Formula	Space group	Method	Volume [Å^3/atom]
Li3Cu	Pmm2, No. 25	DFT (LDA)	14